Calculated properties

[r2SCAN+rVV10//rev-vdW-DF2] the reaction Al(CH3)* → Al* + CH3* on Co(0001) (remark: this method puts whole depositions too far uphill): ΔE_rxn (species adsorbed separately) = 0.73 eV
[r2SCAN on r2SCAN+rVV10 geometries] bare AlN(10-10), C atom (bonded to O, and to Al of the surface) of intact adsorbed CO, coverage 1.08 per nm²: ground-state Bader charge of C = 0.94 e
[RPBE//rev-vdW-DF2] SiH2(ads) → SiH(ads) + H(ads) on the W(110) surface: forward barrier E_a,fwd, referenced to the adsorbed reactant = 0.03 eV
[scalar-relativistic r2SCAN] isolated neutral Al–Br atom pair, different orbitals for different spins, lowest state found: net number of unpaired electrons at 0.7 Å = 0.00, net number of unpaired electrons at 0.8 Å = 0.00, net number of unpaired electrons at 0.9 Å = 0.00, net number of unpaired electrons at 1 Å = 0.00, net number of unpaired electrons at 1.1 Å = 0.00, net number of unpaired electrons at 1.2 Å = 0.00
[r2SCAN ΔSCF on r2SCAN+rVV10 geometries] gaseous arsine (AsH3), As atom (bonded to 3 H), isolated molecule (remark: its lab check passed, but lacked some of these elements; its calibration, in a metal, may not carry over): As 3d5/2 core-electron binding energy (CEBE) relative to vacuum after calibration to a single measured line = 48.95 eV
[RPBE//rev-vdW-DF2] the reaction Al(C2H5)3* → Al(C2H5)2* + C2H5* on Al-terminated γ-TiAl(110) (remark: it probably has a faster way to split; a reactant or product has no intact minimum): transition-state level on the energy profile, with the gas-phase reactant as zero = 0.13 eV
[ωB97X-D3(BJ)] gaseous PF3⁺, doublet, cation of: phosphorus trifluoride: harmonic normal-mode frequency no. 1 of 6 counted from the lowest = 338 cm-1, harmonic normal-mode frequency no. 2 of 6 counted from the lowest = 340 cm-1, harmonic normal-mode frequency no. 3 of 6 counted from the lowest = 461 cm-1, harmonic normal-mode frequency no. 4 of 6 counted from the lowest = 947 cm-1, harmonic normal-mode frequency no. 5 of 6 counted from the lowest = 1105 cm-1, harmonic normal-mode frequency no. 6 of 6 counted from the lowest = 1105 cm-1
[r2SCAN+rVV10//rev-vdW-DF2] surface reaction C5H5* + O* → cyclo[CCHCHCHCH]* + OH* over Mo(321) (remark: the same calculation in rev-vdW-DF2 missed its lab check): E_act vs. separately adsorbed reactants = 1.25 eV
[PBEsol + Boltzmann transport] LaPd [Cmcm] (remark: the same calculation in r2SCAN missed its lab check): electron mean free path λ along a at 295 K, from the ρλ product and the phonon-limited resistivity = 6.09 nm, EMFP at 295 K, ∥ b (ρλ product / phonon-limited resistivity) = 6.10 nm, electron mean free path λ along c at 295 K, from the ρλ product and the phonon-limited resistivity = 5.83 nm, λ_e along a (current-weighted, T = 295 K) = 6.49 nm, current-weighted electron MFP along b at 295 K = 6.35 nm, current-weighted electron mean free path along the c axis at 295 K = 6.04 nm
[B2GP-PLYP-D3(BJ)//ωB97X-D3(BJ)] the gas-phase dissociation MoF2Cl3 → MoF2Cl2 + Cl (remark: not checked against measurements): dissociation energy at 0 K = 2.37 eV
[transition-state theory on r2SCAN on r2SCAN+rVV10 geometries] porous organosilica glass (SiCOH) with Me/Si = 2/3 (simulation cell: Si27C18O45H54), one HF molecule (remark: not checked against measurements; the glass is a bond-switching model; may hold only below about 10^4 Pa; uncertain by an order of magnitude or more; a real film may be far more permeable; in some cells the top is approximate, as no saddle converged, or a lower path may be missing, or one of the path's saddles is unconfirmed, so the barrier may be too low): lg P at 25 °C (permeability P in mol/(m·s·Pa), dilute permeant, median over 5 cells) = -11.5
[r2SCAN+rVV10] t-phase ZrO2 (space group P42/nmc), epitaxially strained to the (101) plane of the polar phase at +3% biaxial strain, in its own lowest-energy orientation (remark: this method missed its lab check; the tetragonal cell is distorted, and is tetragonal only on average): average clamped static dielectric constant = 30.2, strain-clamped static relative permittivity normal to the film, c axis at about 45° to the normal = 26.2, minimum principal value of the static relative permittivity tensor at fixed strain = 18.9, intermediate principal static dielectric constant (strain-clamped) = 34.4, largest principal static dielectric constant at fixed strain = 37.2
[r2SCAN ΔSCF on HSE06 geometries] a-HfO2/a-InGa3Zn2O8 stack, O atom (bonded to 1 H at 0.97 Å, 1 Ga at 1.84 Å and 1 In at 2.19 Å; bonded to the added H; 2.3 Å into the amorphous InGa3Zn2O8 from the interface) at C on O's site with added H (charge +4; spin moment 1 μB; 1.0 Å into the amorphous InGa3Zn2O8 from the interface) in a stack (remark: atoms' shifts narrowly missed their lab check; one small model of the interface; the mean of any spin-split line; includes a wider rearrangement of the stack; atoms move off their sites; a lower structure may be missing): O 1s BE shift (reference: mean peak position inside the amorphous InGa3Zn2O8, defect absent) = 2.24 eV
[r2SCAN] wurtzite ZnO [P63mc], La on Zn's site, charge +1: distance between La and its 3 nearest O neighbours = 2.25 Å, force constant k of the La–O stretch (3 nearest O atoms) = 8.2 eV/Å², La–O distance (4th nearest O atom) = 2.29 Å, La–O stretching force constant for the 4th nearest O atom = 6.9 eV/Å²
[r2SCAN on HSE06 geometries] bixbyite indium oxide [Ia-3], vacant oxygen site next to a magnesium atom occupying an indium lattice site (Va_O–Mg_In), charge +2, spin 1/2, on the In site with 6 O at a mean 2.19 Å, about C1 symmetry, nucleus: In with 6 O at 2.12 to 2.36 Å, 4.62 Å from the atom with the most spin: quadrupolar coupling constant C_Q of ¹¹⁵In = -121 MHz, N↑ − N↓ in the atom's Voronoi cell = 0.001 electrons
[r2SCAN+rVV10] hydroxylated α-Al2O3(0001), with 5.1 terminal OH and 5.1 bridging OH per nm², reaction O-H* + HfCl4 → O-HfCl3* + HCl (first ligand exchange), simulation cell of area 1.37 nm²: zero-point energy correction to the transition-state energy relative to the separated reactants = -0.16 eV, ZPE contribution to ΔE_rxn (separated products relative to separated reactants) = -0.17 eV
[PBEsol on r2SCAN geometries] hexagonal CdS (cadmium sulfide) [P63mc], mercury on a cadmium site at an I2-type (0001) stacking fault, charge state 0 (remark: not checked against measurements): E_seg at the site nearest the fault plane, negative for binding = -0.009 eV
[scalar-relativistic r2SCAN] isolated neutral Ge–Cd atom pair, lowest electronic state found, interaction energy divided by the bare nuclear Coulomb repulsion (remark: not checked against measurements): V(r)/[Z₁Z₂e²/(4πε₀r)] at a separation of 0.3 Å = 0.128, V(r)/[Z₁Z₂e²/(4πε₀r)] at a separation of 0.4 Å = 0.0805, V(r)/[Z₁Z₂e²/(4πε₀r)] at a separation of 0.45 Å = 0.0647, V(r)/[Z₁Z₂e²/(4πε₀r)] at a separation of 0.5 Å = 0.0511, V(r)/[Z₁Z₂e²/(4πε₀r)] at a separation of 0.6 Å = 0.0331, V(r)/[Z₁Z₂e²/(4πε₀r)] at a separation of 0.7 Å = 0.0228
[DD-PBE0] substitutional Cl at the O site in a-InGaZnO with In:Ga:Zn = 1:1:2, originally fourfold-coordinated O site, 1.98 Å to Zn, 2.11 Å to In, 2.13 Å to Zn, 2.21 Å to In, Fermi level at the bottom of the conduction band, ½Cl2 and ½O2 as references (remark: a learned potential made the glass; not checked against measurements; one site in one model): E_f (q = +1) = 2.26 eV, E_f (q = -1) = 4.33 eV
[HSE06-D3(BJ)//r2SCAN+rVV10] H-covered 4H-SiC(11-20), neutral P atom on Si's site, surface supercell of 1.07 nm² (remark: r2SCAN+rVV10 missed its lab check; its electronic state is in doubt): segregation energy from the fifth atomic layer to the top atomic layer (negative if favourable) = -0.20 eV, segregation energy from the fifth atomic layer to the second atomic layer (negative if favourable) = -0.07 eV, relative energy of the impurity in the third vs. the fifth atomic layer (negative if the third is more stable) = 0.02 eV, segregation energy from the fifth atomic layer to the fourth atomic layer (negative if favourable) = -0.01 eV, segregation energy from the fifth atomic layer to the top atomic layer, with that site's H gone to the gas as ½ H2 (negative if favourable) = -1.64 eV
[r2SCAN-D4//ωB97X-D3(BJ)] gaseous InHI2, name: hydridodiiodoindium (remark: not checked against measurements; probably a little low, as the bonds to iodine come out too short): VEA = 0.73 eV, vertical electron detachment energy of the anion = 2.66 eV
[PBEsol on HSE06 geometries] β-Si3N4 [P63/m], Fe on Si's site, charge -1, spin 5/2, about Cs symmetry, nucleus: Si with 4 N at 1.68 to 1.74 Å, 3.07 Å from the atom with the most spin: N↑ − N↓ in the atom's Voronoi cell = 0.019 electrons
[HSE06] interstitial molecular O2 in amorphous In-Ga-Zn-O with In:Ga:Zn of 1:1:4, cavity-adjacent site, triplet η¹-O2 when q = 0, terminal O not metal-coordinated, bound O at r(Zn–O) = 2.38 Å, E_C − E_F = 0, relative to O2(g) (remark: a learned potential made the glass; not checked against measurements, and a related check on crystals missed; without dispersion; one site in one model): E_f (q = 0) = 1.39 eV, E_f (q = -1) = 0.46 eV, E_f (q = -2) = -0.19 eV
[r2SCAN + a Boltzmann size-effect model] ZrNi2Si2 [I4/mmm], (110) top surface, current along [1-10], single crystal with fully diffuse surfaces (remark: not checked against measurements; its bulk resistivity comes from a calculation that missed its lab check): thin-film resistivity at 295 K and 5 nm thickness = 24.2 μΩ cm, thin-film resistivity at 295 K and 10 nm thickness = 20.1 μΩ cm, thin-film resistivity at 295 K and 20 nm thickness = 17.9 μΩ cm
[HISS] a regular C-C bond near the interface of SiO2 on the polar faces of 4H-SiC (model 4), 1.1 Å into the 4H-SiC from interface 1, the Si face, (0001), of 4H-SiC against SiO2, total charge 0, reaction: C-C + H2O → C-OH + H-C (remark: one path at one site in one model; not checked against measurements): E_IS relative to neutral site + H2O(g) = 0.21 eV, energy of the transition state with respect to the neutral site plus free H2O = 3.80 eV, E_FS − E(site⁰) − E(H2O, gas) = 1.66 eV
[ωB97X-D3(BJ)] the gas-phase abstraction Pt(CH3)3Cp + H → Pt(CH2)(CH3)2Cp + H2: ΔS_rxn at 298 K and 1 bar = 17.5 J/(mol K), zero-point energy correction to the reaction enthalpy = -10.5 kJ/mol
[PBEsol] α-germanium, interstitial hydrogen next to substitutional carbon (H_i–C_Ge), at the measured lattice, charge -1, C3v symmetry, local vibrational mode: the 3rd highest of 4, 2-fold degenerate: harmonic vibrational frequency (64-site supercell, single k-point) = 578 cm-1
[scalar-relativistic ωB97M-V] isolated neutral Tc–Sn atom pair, lowest potential curve found, separated-atom asymptote set to zero (remark: not checked against measurements): interaction energy at a separation of 0.35 Å = 8437.7 eV, interaction energy at a separation of 0.4 Å = 5789.2 eV, interaction energy at a separation of 0.45 Å = 4152.2 eV, interaction energy at a separation of 0.5 Å = 3081.2 eV, interaction energy at a separation of 0.6 Å = 1767.2 eV, interaction energy at a separation of 0.7 Å = 1019.3 eV
[RPBE ΔSCF on r2SCAN+rVV10 geometries] O-precovered Ru(0001) (0.25 ML, hcp sites, 2×2), C atom (in C2H6N; bonded to 3 H and N; C-N 1.47 Å) of the adsorbed product of the step Hf(NMe2)4 → Hf(NMe2)3* + NMe2*, surface coverage 0.99 nm⁻² (remark: its lab check passed, but had no case like this; the product may have lower forms): BE(C 1s) relative to the Fermi edge with single-line experimental calibration = 285.24 eV
[rev-vdW-DF2//r2SCAN+rVV10] (111) surface of silicon with one H atop every top-layer Si atom, etch step (*Si)SiF3 + HCl(g) → *SiH + SiClF3(g) (HCl breaking the last Si-Si back bond; once the site has reacted with 2 HF), cell area 1.15 nm² (remark: not checked against measurements): E_ads of the reactant prior to reaction (more negative = stronger binding) = -0.19 eV, reaction energy ΔE = E(separated products) − E(separated reactants), best site found = -1.08 eV
[DD-RSH-CAM] rhombohedral barium titanate, fluorine atom occupying an oxygen lattice site (F_O): shortest F–Ti separation, defect charge +1 = 2.18 Å, displacement of F from the lattice site in charge state +1 = 0.05 Å, shortest F–Ti separation, defect charge 0 = 2.12 Å, displacement of F from the lattice site in charge state 0 = 0.01 Å
[ωB97M-V/C-PCM//B3LYP-D4] aqueous-phase Si-C bond scission by acidic hydrolysis (H3O⁺) in the Si(OH)3-CH2SiH3 cluster model of SiC or SiCO, 1 further explicit water, etchant at 1 mol/L, dissociative path (remark: this method missed its lab check; with so few waters the separated reactants lie too high, so the etchant seems too reactive): Gibbs free energy of activation ΔG‡ at 25 °C for the greatest climb from the reactants or any previously reached minimum = 143.1 kJ/mol, decadic logarithm of the Eyring–Polanyi rate per bond in s⁻¹ at 25 °C with etchant at 1 mol dm⁻³ = -12.3